{"compound": "tetragonal TiCo4Al3", "space_group": "I4/mmm", "method": "DFT-r2SCAN", "electrons per atom (filled shells, Ti 3d)": 2.9, "band centre from the Fermi level (filled shells, Ti 3d) [eV]": -2.58, "electrons per atom (filled shells, Co 3d)": 8.0, "band centre from the Fermi level (filled shells, Co 3d) [eV]": -2.16, "electrons per atom (filled shells, Al 3p)": 2.4, "band centre from the Fermi level (filled shells, Al 3p) [eV]": -4.05}